{"compound": "monoclinic Pd3Co2In2", "space_group": "C2/m", "system": "(100) plane strained biaxially by +3%, remaining dimensions unchanged", "method": "MVS", "magnetic moment [μB per atom]": 0.58}
{"compound": "cubic MoCo2Al", "space_group": "Fm-3m", "method": "TM", "magnetic moment [μB per atom]": 0.73}
{"compound": "orthorhombic VAu2", "space_group": "Cmcm", "system": "biaxially strained by +1.2% in the (010) plane", "method": "DFT (PBEsol)", "magnetic moment [μB per atom]": 0.00}
{"compound": "Rh2Ni3", "space_group": "Immm", "method": "DFT (r2SCAN)", "remark": "doubtful", "magnetic moment [μB per atom]": 0.85}
{"compound": "monoclinic CuGeF4", "space_group": "C2/c", "method": "PBEsol+U", "magnetic moment [μB per atom]": 0.17}
{"compound": "Fe9Al3O2", "space_group": "P-3m1", "method": "DFT (r2SCAN)", "magnetic moment [μB per atom]": 1.47}
{"compound": "rhombohedral Co3PtCu", "space_group": "R3m", "method": "EV93", "magnetic moment [μB per atom]": 1.09}
{"compound": "hexagonal CrPtAl", "space_group": "P6_3/mmc", "method": "LAK", "remark": "not the ground state", "magnetic moment [μB per atom]": 1.17}
{"compound": "trigonal Ni7Pd2", "space_group": "P-31m", "method": "GAM", "magnetic moment [μB per atom]": 0.62}
{"compound": "orthorhombic Co2NiSiO4", "space_group": "Fmm2", "method": "hybrid DFT (HSE06)", "magnetic moment [μB per atom]": 0.75}
{"compound": "BaGdS2", "space_group": "R-3m", "method": "SCAN+rVV10", "magnetic moment [μB per atom]": 1.80}
{"compound": "tetragonal VFe", "space_group": "P4/mmm", "method": "DFT (LDA)", "magnetic moment [μB per atom]": 0.73, "measured": "VFe (CuZn type, Pm-3m): saturation moment per atom = 0.49 μB (0 K, ordered state)"}
{"compound": "Fe3Pt2Pd3", "space_group": "P-4m2", "method": "DFT (r2SCAN)", "magnetic moment [μB per atom]": 1.40}
{"compound": "KLiMnCl6", "space_group": "P312", "method": "r²SCAN+rVV10", "magnetic moment [μB per atom]": 0.33}
{"compound": "tetragonal Mg5CrNi2O8", "space_group": "P4/mmm", "method": "hybrid DFT (HSE06)", "magnetic moment [μB per atom]": 0.47}
{"compound": "tetragonal CrCo4Al3", "space_group": "P4/mmm", "method": "DFT (PBEsol)", "magnetic moment [μB per atom]": 0.41}
{"compound": "monoclinic TiVO4", "space_group": "C2/m", "method": "DFT (LDA)", "magnetic moment [μB per atom]": 0.17}
{"compound": "cubic Cr3Au", "space_group": "Pm-3n", "system": "in the V3Au lattice", "method": "DFT (PBEsol)", "magnetic moment [μB per atom]": 0.00}
{"compound": "trigonal NiCoAl4", "space_group": "P3m1", "method": "DFT (r2SCAN)", "magnetic moment [μB per atom]": 0.15}
{"compound": "tetragonal BaCdMnZn2As2O2", "space_group": "I4mm", "method": "DFT (PBEsol)", "magnetic moment [μB per atom]": 0.51}
{"compound": "trigonal Ba2SrFe3O9", "space_group": "P-3m1", "system": "under +1.5% shear between [11-20] and [1-100]", "method": "DFT (PBEsol)", "magnetic moment [μB per atom]": 0.70}
{"compound": "cubic CrAl", "space_group": "Fd-3m", "method": "hybrid DFT (HSE06)", "magnetic moment [μB per atom]": 0.00}
{"compound": "tetragonal Cs2MnF2Br4", "space_group": "I4/mmm", "method": "WC", "magnetic moment [μB per atom]": 0.33}
{"compound": "NiAg3", "space_group": "P4/nmm", "method": "DFT (PBEsol)", "magnetic moment [μB per atom]": 0.10}